First-principles data

Q: What does r²SCAN give for intermetallic Co₄PtIn₅ [P4/mmm]?
A: The dNN(Co–In) is 2.70 angstrom and the dNN(Pt–In) is 2.83 angstrom.

Q: What does r²SCAN give for intermetallic La₈Ni₂Ru [C2/m]?
A: The dNN(La–Ni) is 2.65 angstrom and the dNN(La–Ru) is 2.75 angstrom.